Relaxed structures from a DFT study of these cases:
- an N vacancy with added 2 F near the interface of Si3N4 on the polar faces of GaN
- an N vacancy near the interface of Si3N4 on the polar faces of GaN

They can include metastable forms and reference structures, such as a clean host or a free molecule. Learned potentials proposed many of the starting structures, and made any amorphous part.

A periodic cell (F2Ga75H21N145Si50, net moment 1 μB), relaxed in r2SCAN:
293
Lattice="11.4786 0 0 -0.4415 11.4701 0 -0.2932 -0.2245 23.9293" pbc="T T T"
H 7.256 10.51 0.051
N 0.035 6.63 0.526
N 6.563 2.045 0.613
N 9.897 1.314 0.723
N 9.16 4.457 0.696
N 0.74 3.506 0.757
N 6.161 5.064 0.802
N 3.05 5.795 0.832
N 10.475 9.704 0.843
N 4.22 11.051 0.794
N 1.629 0.503 0.873
N 3.978 2.714 0.897
N 8.289 7.438 0.925
N 5.222 8.114 0.905
N 2.104 8.875 0.851
N 7.338 10.493 1.055
Ga 8.561 2.605 1.313
Ga 2.61 4.055 1.32
Ga 0.304 1.688 1.439
Ga 10.955 4.883 1.417
Ga 4.729 6.308 1.416
Ga 1.764 7.033 1.373
Ga 10.129 7.881 1.352
Ga 0.796 10.233 1.402
Ga 6.388 0.295 1.483
Ga 3.325 0.945 1.469
Ga 7.866 5.659 1.496
Ga 3.848 9.327 1.539
Ga 9.149 10.994 1.476
Ga 6.952 8.673 1.555
Ga 5.662 3.394 1.71
N 8.677 2.541 3.299
N 2.543 4.005 3.327
N 10.941 4.834 3.329
N 10.09 7.871 3.318
N 6.478 0.255 3.413
N 3.431 0.97 3.425
N 0.297 1.761 3.385
N 7.857 5.603 3.409
N 4.788 6.34 3.389
N 1.67 7.099 3.351
N 3.87 9.383 3.444
N 0.782 10.148 3.376
N 9.17 10.951 3.402
N 6.964 8.651 3.464
N 5.636 3.321 3.557
Ga 1.641 0.468 4.019
Ga 10.026 1.276 4.033
Ga 0.79 3.532 4
Ga 9.176 4.3 4.004
Ga 2.995 5.801 3.968
Ga -0.078 6.612 4.016
Ga 8.334 7.39 4.035
Ga 2.08 8.874 4.04
Ga 10.509 9.661 4.016
Ga 6.968 2.011 4.083
Ga 3.828 2.755 4.066
Ga 6.096 5.121 4.106
Ga 5.196 8.107 4.076
Ga 7.396 10.454 4.052
Ga 4.289 11.181 4.086
N 9.192 4.292 5.95
N 3.002 5.81 5.939
N 1.661 0.47 5.983
N 10.061 1.247 5.987
N 6.976 1.997 6.009
N 3.868 2.759 6.005
N 0.794 3.526 5.955
N 6.099 5.068 6.02
N -0.089 6.593 5.961
N 8.323 7.372 5.972
N 5.203 8.111 6.004
N 2.102 8.886 5.984
N 10.508 9.662 5.965
N 7.414 10.433 5.99
N 4.314 11.176 6.02
Ga 6.524 0.214 6.649
Ga 3.416 0.979 6.65
Ga 0.357 1.75 6.639
Ga 8.743 2.515 6.626
Ga 5.638 3.27 6.625
Ga 2.55 4.042 6.625
Ga 10.964 4.801 6.599
Ga 7.876 5.583 6.594
Ga 4.75 6.324 6.626
Ga 1.691 7.09 6.594
Ga 10.087 7.891 6.619
Ga 6.979 8.638 6.601
Ga 3.868 9.383 6.626
Ga 0.787 10.165 6.646
Ga 9.189 10.926 6.628
N 10.983 4.797 8.548
N 7.871 5.58 8.52
N 1.705 7.091 8.534
N 6.984 8.633 8.537
N 6.526 0.197 8.593
N 3.431 0.975 8.598
N 0.377 1.737 8.61
N 8.743 2.509 8.566
N 5.647 3.249 8.566
N 2.563 4.028 8.575
N 4.771 6.301 8.564
N 10.1 7.911 8.563
N 3.88 9.365 8.56
N 0.807 10.158 8.611
N 9.2 10.915 8.583
Ga 9.197 4.315 9.138
Ga -0.063 6.606 9.143
Ga 8.327 7.365 9.138
Ga 10.075 1.233 9.205
Ga 6.974 1.986 9.201
Ga 3.881 2.758 9.235
Ga 6.118 5.029 9.167
Ga 2.999 5.808 9.211
Ga 5.222 8.093 9.154
Ga 2.124 8.859 9.223
Ga 7.432 10.402 9.203
Ga 4.298 11.145 9.199
Ga 1.694 0.452 9.303
Ga 0.821 3.521 9.255
Ga 10.535 9.686 9.296
N 8.347 7.378 11.049
N 10.06 1.242 11.139
N 9.197 4.347 11.053
N 6.143 4.984 11.112
N -0.059 6.633 11.06
N 5.249 8.049 11.084
N 4.268 11.09 11.13
N 6.983 1.954 11.159
N 3.893 2.755 11.185
N 0.829 3.527 11.25
N 3.006 5.8 11.15
N 2.151 8.821 11.171
N 7.427 10.391 11.16
N 1.719 0.431 11.288
N 10.556 9.743 11.324
Ga 6.474 0.147 11.718
Ga 8.764 2.567 11.675
Ga 10.959 4.866 11.651
Ga 7.87 5.623 11.723
Ga 4.799 6.253 11.701
Ga 10.096 7.898 11.736
Ga 7.001 8.588 11.71
Ga 5.669 3.217 11.776
Ga 1.676 7.046 11.811
Ga 3.931 9.277 11.761
Ga 3.493 0.966 11.88
Ga 0.343 1.712 11.857
Ga 2.607 4.053 11.928
Ga 9.124 10.997 11.87
Ga 0.939 10.093 11.997
H 0.182 1.534 13.393
N 6.105 -0.044 13.547
H 3.83 1.137 13.462
N 8.904 2.953 13.518
N 10.798 5.179 13.581
N 8.089 5.768 13.64
N 5.041 6.092 13.588
N 10.016 7.8 13.631
N 7.006 8.28 13.598
N 1.42 7.094 13.736
N 4.091 8.647 13.742
N 2.991 4.263 13.794
N 9.019 -0.032 13.897
N 5.608 3.121 13.854
N 1.663 9.78 13.902
H -0.002 4.518 13.989
H 6.586 3.355 14.062
Si 9.15 4.555 14.075
Si 8.418 7.408 14.147
H 4.282 9.588 14.122
Si 5.523 7.593 14.191
Si 4.6 4.636 14.334
Si -0.201 6.811 14.254
H 0.503 2.675 14.399
H 9.341 10.948 14.425
Si 2.422 8.291 14.466
Si 5.599 1.302 14.555
Si 8.831 1.694 14.65
Si 6.967 11.142 14.612
N 0.606 3.385 15.13
Si 0.986 10.57 15.175
N 7.268 1.347 15.259
Si 2.225 3.89 15.261
N 1.598 0.782 15.424
N 10.746 10.589 15.491
N 9.227 4.288 15.741
N 10.151 1.814 15.753
N 3.423 2.729 15.847
N 4.676 0.438 15.901
N 5.707 7.627 15.902
N 8.482 7.83 15.855
N 6.609 10.152 15.935
N -0.355 6.752 16
Si -0.065 0.762 16.086
Si 10.653 3.42 16.13
N 4.77 4.827 16.061
N 2.824 8.001 16.164
Si 3.058 1.165 16.259
H 9.092 5.087 16.348
N 2.01 5.224 16.404
Si 7.05 8.561 16.44
N 1.312 10.008 16.833
Si 4.628 3.335 16.943
Si 9.835 7.55 16.871
Si 4.394 7.911 16.901
Si 5.277 10.844 16.917
H 6.481 2.011 17.071
Si 0.545 5.722 17.132
Si -0.364 10.17 17.149
Si 3.512 5.373 17.185
N 4.247 9.557 17.52
N -0.355 4.187 17.565
Si 2.515 9.15 17.575
N 5.766 2.36 17.714
N -0.161 0.294 17.765
H 6.832 6.028 17.828
N 2.619 1.343 17.917
N 10.338 8.898 17.86
N 9.429 6.41 18.072
N 4.101 6.673 18.103
N 6.798 0.089 18.182
H 8.614 2.239 18.161
N 3.617 3.992 18.19
N 7.058 8.731 18.152
H 2.002 0.63 18.277
N 0.635 6.712 18.58
N 9.489 2.214 18.674
Si 7.952 5.995 18.78
Si 2.859 2.707 18.926
Si 10.041 3.844 18.939
Si 7.346 10.338 18.864
Si 10.27 0.741 19.071
Si 5.875 1.272 19.176
N 8.389 4.446 19.337
N 2.115 8.845 19.325
N 8.966 10.67 19.331
Si 10.596 6.465 19.362
Si 10.116 9.313 19.554
Si 6.511 8.099 19.717
Si 4.301 6.235 19.822
Si 1.629 7.258 19.92
N 4.992 -0.151 20.011
N 4.061 2.193 20.04
N 1.596 3.066 20.043
N 10.967 4.884 20.02
N 5.451 4.868 20.211
N 7.526 6.849 20.238
N 2.587 5.848 20.28
N 9.936 7.774 20.278
N 4.905 7.878 20.279
N 6.66 9.719 20.334
N 6.536 2.435 20.403
Si 7.186 4.03 20.438
N 10.963 1.162 20.515
N -0.039 9.951 20.504
N 2.201 0.345 20.589
Si 1.182 4.647 20.584
Si 1.7 10.067 20.571
Si 1.018 1.559 20.657
Si 5.025 3.312 20.807
Si 4.769 9.664 20.806
Si 3.841 0.71 20.874
H -0.421 10.805 20.927
Si 8.739 7.35 21.445
N 0.722 7.314 21.543
H 0.141 8.153 21.511
N 3.093 9.833 21.695
H 7.514 0.824 21.919
Si 7.225 9.979 21.962
N 8.264 0.195 22.222
N 7.416 4.361 22.168
N 0.755 4.701 22.299
N 9.602 5.986 22.326
N 8.219 8.674 22.349
F 1.123 2.069 22.404
N 5.497 9.955 22.441
N 4.261 0.855 22.528
N 4.828 3.525 22.495
N 9.98 2.883 22.572
Si -0.129 6.187 22.646
H 5.494 6.153 22.569
F 10.842 0.055 22.768
Si 9.613 1.087 22.859
Si 8.969 4.393 22.853
Si 0.127 3.306 23.009
Si 5.899 4.795 22.964
Si 4.036 10.673 22.981
Si 4.76 2.138 23.487
H 7.95 7.386 23.839
H 4.96 7.969 23.816
H 1.884 8.655 23.759
H 10.104 9.515 23.753

A periodic cell (F2Ga75H21N145Si50, charge +3), relaxed in r2SCAN:
293
Lattice="11.4786 0 0 -0.4415 11.4701 0 -0.2932 -0.2245 23.9293" pbc="T T T"
H 7.294 10.44 0.034
N 0.037 6.609 0.537
N 6.62 2.064 0.645
N 9.165 4.427 0.665
N 0.751 3.502 0.753
N 6.187 5.064 0.815
N 2.119 8.873 0.85
N 10.496 9.698 0.848
N 4.248 11.058 0.796
N 1.648 0.513 0.935
N 4.007 2.711 0.911
N 3.064 5.789 0.857
N 8.31 7.434 0.921
N 5.239 8.114 0.9
N 9.952 1.31 0.985
N 7.364 10.482 1.038
Ga 8.607 2.561 1.275
Ga 2.624 4.04 1.331
Ga 10.954 4.866 1.421
Ga 4.757 6.313 1.425
Ga 1.769 7.033 1.382
Ga 10.142 7.885 1.361
Ga 0.807 10.219 1.417
Ga 6.431 0.286 1.483
Ga 3.366 0.946 1.49
Ga 0.276 1.687 1.464
Ga 7.893 5.656 1.494
Ga 3.869 9.329 1.537
Ga 9.17 11 1.487
Ga 6.972 8.67 1.559
Ga 5.677 3.402 1.729
N 8.662 2.557 3.3
N 2.556 4.006 3.326
N 10.949 4.825 3.327
N 1.681 7.093 3.35
N 10.105 7.862 3.319
N 6.496 0.248 3.41
N 3.446 0.966 3.436
N 0.329 1.756 3.421
N 7.872 5.6 3.402
N 4.798 6.335 3.388
N 3.883 9.38 3.44
N 0.796 10.146 3.383
N 9.175 10.923 3.43
N 6.973 8.641 3.463
N 5.646 3.321 3.567
Ga 1.659 0.461 4.041
Ga 10.023 1.268 3.999
Ga 0.805 3.532 4.007
Ga 9.18 4.296 4.008
Ga 3.008 5.8 3.976
Ga -0.068 6.605 4.019
Ga 8.346 7.386 4.036
Ga 2.096 8.87 4.043
Ga 10.519 9.654 4.026
Ga 6.973 2.006 4.09
Ga 3.841 2.754 4.074
Ga 6.112 5.121 4.11
Ga 5.208 8.104 4.077
Ga 7.406 10.441 4.06
Ga 4.309 11.174 4.088
N 9.2 4.289 5.949
N 3.01 5.806 5.94
N 1.672 0.465 5.995
N 10.065 1.249 5.966
N 6.982 1.992 6.012
N 3.875 2.757 6.008
N 0.804 3.526 5.957
N 6.109 5.066 6.02
N -0.08 6.588 5.96
N 8.333 7.368 5.969
N 5.21 8.107 6.002
N 2.111 8.882 5.982
N 10.521 9.657 5.971
N 7.418 10.428 5.994
N 4.322 11.174 6.02
Ga 0.359 1.745 6.632
Ga 8.75 2.51 6.623
Ga 5.647 3.268 6.625
Ga 2.559 4.04 6.628
Ga 10.97 4.798 6.599
Ga 7.885 5.58 6.593
Ga 4.759 6.321 6.626
Ga 1.699 7.087 6.594
Ga 10.095 7.886 6.617
Ga 6.987 8.633 6.599
Ga 3.877 9.379 6.624
Ga 9.197 10.927 6.615
Ga 6.532 0.209 6.651
Ga 3.427 0.977 6.653
Ga 0.797 10.158 6.651
N 10.988 4.792 8.547
N 7.878 5.575 8.519
N 1.712 7.087 8.534
N 6.989 8.628 8.533
N 6.532 0.194 8.594
N 3.438 0.974 8.602
N 0.382 1.734 8.605
N 8.751 2.504 8.563
N 5.653 3.246 8.567
N 2.568 4.024 8.579
N 4.775 6.297 8.565
N 10.105 7.907 8.561
N 3.885 9.361 8.559
N 0.814 10.156 8.614
N 9.208 10.915 8.573
Ga 9.202 4.308 9.133
Ga -0.058 6.603 9.138
Ga 8.331 7.363 9.13
Ga 5.228 8.09 9.148
Ga 10.081 1.23 9.2
Ga 6.982 1.983 9.195
Ga 3.888 2.757 9.231
Ga 0.824 3.516 9.249
Ga 6.123 5.027 9.159
Ga 3.005 5.806 9.206
Ga 2.129 8.857 9.219
Ga 7.441 10.398 9.19
Ga 4.304 11.141 9.19
Ga 1.699 0.452 9.298
Ga 10.538 9.684 9.283
N 8.348 7.378 11.043
N 10.067 1.24 11.137
N 9.199 4.341 11.052
N 6.147 4.983 11.109
N -0.057 6.631 11.058
N 5.249 8.044 11.083
N 7.436 10.386 11.15
N 4.272 11.087 11.126
N 6.988 1.951 11.159
N 3.898 2.755 11.193
N 3.01 5.797 11.157
N 2.151 8.82 11.172
N 1.726 0.433 11.294
N 0.831 3.526 11.252
N 10.558 9.74 11.317
Ga 10.959 4.864 11.641
Ga 6.484 0.14 11.697
Ga 8.77 2.561 11.672
Ga 7.875 5.622 11.7
Ga 4.807 6.249 11.689
Ga 10.096 7.897 11.718
Ga 7.002 8.589 11.698
Ga 3.932 9.274 11.746
Ga 5.681 3.216 11.765
Ga 1.676 7.045 11.799
Ga 3.505 0.96 11.864
Ga 0.345 1.711 11.859
Ga 2.608 4.048 11.909
Ga 9.129 10.994 11.856
Ga 0.933 10.094 11.98
H 0.185 1.536 13.399
N 6.111 -0.068 13.528
H 3.899 1.152 13.467
N 8.904 2.947 13.522
N 10.784 5.182 13.575
N 8.078 5.775 13.627
N 5.039 6.08 13.591
N 10.006 7.794 13.62
N 6.991 8.281 13.593
N 1.419 7.082 13.735
N 4.076 8.64 13.739
N 2.999 4.27 13.816
N 9.023 -0.036 13.899
N 5.607 3.117 13.863
N 1.628 9.768 13.913
H -0.02 4.516 13.978
H 6.589 3.337 14.072
Si 9.137 4.553 14.065
Si 8.406 7.417 14.139
H 4.274 9.583 14.113
Si -0.212 6.806 14.249
Si 5.51 7.6 14.186
H 0.489 2.681 14.396
Si 4.629 4.622 14.358
H 9.34 10.944 14.427
Si 5.58 1.28 14.511
Si 2.412 8.293 14.463
Si 8.824 1.685 14.65
Si 6.967 11.129 14.598
N 0.584 3.392 15.13
N 7.25 1.331 15.241
Si 0.968 10.572 15.187
Si 2.188 3.916 15.285
N 1.587 0.787 15.435
N 10.731 10.607 15.539
N 9.199 4.299 15.734
N 10.126 1.815 15.792
N 8.477 7.844 15.844
N 4.661 0.441 15.878
N 3.377 2.752 15.861
N 5.695 7.615 15.897
N 6.589 10.141 15.921
N -0.365 6.763 15.998
Si -0.068 0.781 16.109
Si 10.623 3.433 16.122
N 4.765 4.822 16.084
N 2.816 8.005 16.166
Si 3.054 1.161 16.252
H 9.065 5.103 16.333
N 1.99 5.242 16.415
Si 7.037 8.551 16.427
N 1.318 10.026 16.849
Si 9.824 7.563 16.864
Si 4.389 7.905 16.903
Si 5.265 10.845 16.891
H 6.43 1.989 17.043
Si 4.606 3.335 16.966
Si 0.515 5.733 17.136
Si 3.495 5.378 17.2
Si -0.35 10.18 17.178
N 4.238 9.56 17.516
N 11.087 4.196 17.562
Si 2.507 9.147 17.584
N 5.73 2.33 17.71
N -0.128 0.319 17.822
H 6.795 6.055 17.822
N 2.659 1.337 17.925
N 10.348 8.902 17.872
N 9.403 6.425 18.064
N 4.082 6.68 18.11
N 7.047 8.711 18.139
N 6.815 0.079 18.155
H 8.64 2.237 18.162
N 3.577 3.986 18.193
H 2.073 0.599 18.285
N 0.607 6.709 18.589
N 9.469 2.209 18.749
Si 7.922 6.013 18.765
Si 7.333 10.308 18.832
Si 2.791 2.716 18.939
Si 9.997 3.874 18.928
Si 10.218 0.705 19.044
Si 5.928 1.247 19.152
N 8.337 4.445 19.295
N 2.095 8.839 19.327
N 8.952 10.651 19.32
Si 10.56 6.478 19.356
Si 10.113 9.297 19.558
Si 6.482 8.093 19.715
Si 4.275 6.247 19.833
N 1.394 3.034 19.939
Si 1.604 7.248 19.93
N 4.966 -0.062 19.987
N 10.907 4.902 20.024
N 3.849 2.31 20.201
N 5.418 4.883 20.21
N 7.507 6.852 20.241
N 2.553 5.824 20.265
N 9.916 7.772 20.279
N 4.878 7.895 20.283
N 6.627 9.728 20.298
N 6.46 2.452 20.37
Si 7.129 4.053 20.408
N -0.039 9.911 20.537
N 2.152 0.338 20.584
N 10.855 1.098 20.61
Si 1.116 4.639 20.564
Si 1.704 10.057 20.575
Si 0.977 1.544 20.67
Si 4.966 3.338 20.828
Si 4.773 9.713 20.79
Si 3.801 0.763 20.893
H -0.439 10.623 21.141
Si 8.721 7.365 21.446
H 0.134 8.155 21.515
N 0.71 7.312 21.552
N 3.113 9.878 21.679
H 7.531 0.895 21.863
Si 7.243 10.033 21.902
N 8.327 0.268 22.007
Si 9.821 1.144 22.047
N 7.413 4.356 22.136
N 0.747 4.702 22.29
N 9.591 5.998 22.334
N 8.235 8.733 22.307
F 1.115 2.059 22.371
N 5.527 10.035 22.412
N 4.258 0.88 22.544
N 10.004 2.899 22.484
N 4.852 3.545 22.525
H 5.529 6.168 22.587
Si -0.138 6.189 22.655
Si 8.959 4.393 22.82
F 10.813 0.167 22.864
Si 0.131 3.315 23.019
Si 5.923 4.804 22.979
Si 4.061 10.707 22.983
Si 4.791 2.155 23.501
H 7.968 7.367 23.837
H 4.977 7.956 23.81
H 1.892 8.65 23.758
H 10.107 9.518 23.76

A periodic cell (F2Ga75H21N145Si50, charge +2, net moment 1 μB), relaxed in r2SCAN:
293
Lattice="11.4786 0 0 -0.4415 11.4701 0 -0.2932 -0.2245 23.9293" pbc="T T T"
H 7.23 10.492 0.05
N 0.025 6.61 0.542
N 9.884 1.306 0.742
N 6.612 2.072 0.668
N 9.145 4.432 0.695
N 0.736 3.498 0.758
N 6.163 5.064 0.813
N 3.048 5.79 0.824
N 2.102 8.87 0.848
N 10.474 9.702 0.841
N 4.23 11.055 0.8
N 1.626 0.502 0.86
N 3.99 2.707 0.896
N 8.292 7.437 0.922
N 5.218 8.112 0.904
N 7.331 10.487 1.052
Ga 8.55 2.594 1.321
Ga 2.615 4.054 1.327
Ga 10.949 4.87 1.427
Ga 4.723 6.312 1.423
Ga 1.765 7.027 1.381
Ga 10.128 7.881 1.362
Ga 0.798 10.231 1.403
Ga 6.392 0.29 1.502
Ga 3.322 0.941 1.472
Ga 0.309 1.683 1.452
Ga 7.864 5.666 1.499
Ga 3.846 9.326 1.541
Ga 9.14 10.973 1.485
Ga 6.947 8.666 1.559
Ga 5.638 3.412 1.731
N 8.659 2.542 3.283
N 2.539 4.001 3.323
N 10.934 4.829 3.329
N 10.087 7.867 3.318
N 6.474 0.252 3.42
N 3.424 0.968 3.422
N 0.288 1.76 3.384
N 7.854 5.599 3.405
N 4.783 6.337 3.388
N 1.665 7.094 3.35
N 3.866 9.381 3.442
N 0.778 10.147 3.371
N 9.162 10.947 3.401
N 6.96 8.645 3.463
N 5.63 3.323 3.567
Ga 1.636 0.463 4.027
Ga 10.017 1.271 4.028
Ga 0.788 3.53 4.004
Ga 9.168 4.301 4.008
Ga 2.991 5.798 3.976
Ga -0.081 6.61 4.023
Ga 8.33 7.387 4.04
Ga 2.076 8.871 4.043
Ga 10.507 9.659 4.021
Ga 6.954 2.009 4.093
Ga 3.821 2.751 4.075
Ga 6.091 5.125 4.115
Ga 5.191 8.105 4.08
Ga 7.389 10.446 4.059
Ga 4.28 11.177 4.091
N 0.789 3.525 5.949
N 9.186 4.287 5.942
N 2.997 5.806 5.937
N 1.654 0.469 5.98
N 10.05 1.249 5.972
N 6.972 1.995 6.008
N 3.862 2.756 6.005
N 6.096 5.067 6.021
N -0.095 6.59 5.959
N 8.32 7.369 5.968
N 5.198 8.109 6.002
N 2.096 8.884 5.979
N 10.503 9.662 5.961
N 7.408 10.431 5.988
N 4.307 11.175 6.018
Ga 0.349 1.748 6.638
Ga 8.736 2.514 6.632
Ga 5.632 3.269 6.63
Ga 2.545 4.04 6.629
Ga 10.959 4.798 6.601
Ga 7.872 5.58 6.597
Ga 4.745 6.322 6.631
Ga 1.686 7.088 6.596
Ga 10.083 7.889 6.621
Ga 6.974 8.634 6.604
Ga 3.863 9.381 6.628
Ga 0.783 10.162 6.649
Ga 9.183 10.925 6.627
Ga 6.517 0.211 6.653
Ga 3.41 0.977 6.654
N 10.978 4.794 8.543
N 7.869 5.576 8.517
N 1.702 7.087 8.53
N 6.982 8.63 8.533
N 6.523 0.195 8.59
N 3.427 0.973 8.595
N 0.372 1.734 8.602
N 8.74 2.506 8.564
N 5.644 3.246 8.564
N 2.559 4.024 8.572
N 4.767 6.298 8.562
N 10.096 7.909 8.559
N 3.877 9.362 8.556
N 0.803 10.156 8.607
N 9.197 10.915 8.576
Ga 9.194 4.312 9.141
Ga -0.066 6.604 9.143
Ga 8.324 7.363 9.139
Ga 10.071 1.231 9.206
Ga 6.97 1.983 9.204
Ga 3.878 2.756 9.237
Ga 6.115 5.027 9.168
Ga 2.996 5.805 9.212
Ga 5.22 8.09 9.155
Ga 2.122 8.856 9.221
Ga 7.429 10.399 9.201
Ga 4.293 11.142 9.198
Ga 1.69 0.45 9.301
Ga 0.817 3.518 9.254
Ga 10.531 9.685 9.293
N 8.345 7.376 11.047
N 10.058 1.24 11.136
N 9.194 4.343 11.053
N 6.141 4.982 11.109
N 3.004 5.796 11.148
N -0.061 6.631 11.057
N 5.248 8.046 11.082
N 4.264 11.088 11.126
N 6.981 1.951 11.159
N 3.891 2.753 11.183
N 0.825 3.524 11.245
N 2.15 8.818 11.165
N 7.426 10.389 11.155
N 1.716 0.431 11.285
N 10.553 9.741 11.316
Ga 10.956 4.864 11.647
Ga 6.472 0.143 11.714
Ga 8.761 2.564 11.677
Ga 7.867 5.621 11.719
Ga 4.797 6.25 11.7
Ga 10.094 7.896 11.731
Ga 6.999 8.587 11.709
Ga 5.667 3.215 11.775
Ga 1.675 7.043 11.806
Ga 3.929 9.274 11.757
Ga 3.493 0.964 11.875
Ga 0.34 1.711 11.855
Ga 2.604 4.05 11.926
Ga 9.12 10.996 11.864
Ga 0.937 10.091 11.982
H 0.176 1.53 13.392
N 6.097 -0.058 13.541
H 3.842 1.14 13.461
N 8.906 2.95 13.521
N 10.798 5.178 13.577
N 8.088 5.769 13.635
N 5.04 6.086 13.587
N 10.019 7.801 13.629
N 7.006 8.28 13.599
N 1.423 7.091 13.733
N 4.095 8.641 13.739
N 2.988 4.255 13.795
N 9.014 -0.032 13.893
N 5.604 3.117 13.852
N 1.675 9.778 13.886
H 0 4.519 13.981
H 6.582 3.35 14.065
Si 9.148 4.555 14.068
Si 8.42 7.406 14.139
H 4.287 9.585 14.112
Si -0.198 6.809 14.244
Si 5.524 7.587 14.186
Si 4.599 4.63 14.333
H 0.494 2.684 14.387
H 9.334 10.943 14.412
Si 5.591 1.295 14.539
Si 2.428 8.287 14.456
Si 6.962 11.137 14.603
Si 8.818 1.692 14.653
N 0.601 3.378 15.134
Si 1.003 10.574 15.152
N 7.255 1.339 15.253
Si 2.222 3.885 15.258
N 1.608 0.785 15.412
N 10.758 10.592 15.468
N 9.226 4.296 15.737
N 10.135 1.811 15.774
N 4.671 0.432 15.897
N 3.416 2.73 15.86
N 5.71 7.618 15.901
N 8.487 7.828 15.853
N 6.61 10.148 15.933
Si -0.055 0.77 16.043
N -0.352 6.75 15.997
Si 10.642 3.422 16.12
N 4.769 4.824 16.066
N 2.827 8.002 16.163
Si 3.063 1.162 16.259
H 9.083 5.095 16.338
N 2.009 5.22 16.404
Si 7.051 8.555 16.429
N 1.324 10.018 16.82
Si 4.623 3.334 16.947
Si 9.84 7.549 16.858
Si 4.398 7.908 16.898
Si 5.275 10.841 16.9
H 6.486 2.023 17.077
Si 0.55 5.727 17.124
Si -0.349 10.165 17.112
Si 3.512 5.374 17.181
N 4.253 9.556 17.528
N -0.357 4.176 17.566
Si 2.522 9.152 17.561
N -0.139 0.297 17.733
N 5.755 2.35 17.718
H 6.84 6.02 17.826
N 2.632 1.336 17.927
N 10.353 8.906 17.854
N 9.442 6.419 18.078
N 4.096 6.674 18.106
N 7.068 8.72 18.149
N 6.814 0.083 18.174
N 3.611 3.997 18.199
H 2.054 0.599 18.3
N 0.647 6.726 18.572
N 9.574 2.219 18.846
Si 7.964 5.994 18.773
Si 7.339 10.321 18.848
Si 2.844 2.714 18.921
Si 10.069 3.896 18.941
Si 10.303 0.661 19.012
Si 5.905 1.261 19.152
H 8.607 2.203 19.163
N 8.4 4.441 19.342
N 2.101 8.861 19.328
N 8.966 10.662 19.322
Si 10.611 6.494 19.356
Si 10.12 9.31 19.536
Si 6.516 8.093 19.714
Si 4.301 6.24 19.817
Si 1.634 7.263 19.919
N 5.003 -0.121 20.008
N 1.522 3.066 20.012
N 10.976 4.927 20.028
N 3.989 2.241 20.106
N 5.456 4.875 20.215
N 7.537 6.844 20.239
N 2.585 5.848 20.289
N 9.944 7.791 20.284
N 4.91 7.88 20.28
N 6.668 9.718 20.329
N 6.536 2.446 20.383
Si 7.164 4.07 20.434
N 10.996 1.066 20.503
N -0.041 9.976 20.513
N 2.219 0.341 20.619
Si 1.176 4.665 20.588
Si 1.723 10.068 20.582
Si 1.075 1.565 20.68
Si 5.021 3.319 20.812
Si 4.783 9.671 20.802
Si 3.865 0.734 20.893
H -0.475 10.589 21.203
Si 8.743 7.351 21.447
H 0.128 8.14 21.516
N 0.723 7.313 21.558
N 3.111 9.841 21.698
H 7.51 0.828 21.913
Si 7.233 9.979 21.959
N 8.265 0.205 22.218
N 7.412 4.369 22.166
N 0.75 4.694 22.305
N 9.604 5.981 22.334
N 8.24 8.685 22.346
F 1.123 2.059 22.391
N 5.512 9.955 22.439
N 4.309 0.859 22.543
N 4.851 3.527 22.506
N 9.983 2.864 22.556
H 5.497 6.164 22.582
Si -0.129 6.182 22.658
F 10.839 0.089 22.756
Si 8.958 4.392 22.849
Si 9.585 1.091 22.905
Si 0.125 3.304 23.016
Si 5.902 4.805 22.977
Si 4.058 10.674 22.988
Si 4.79 2.148 23.5
H 7.954 7.383 23.838
H 4.955 7.961 23.814
H 1.884 8.645 23.757
H 10.087 9.5 23.752
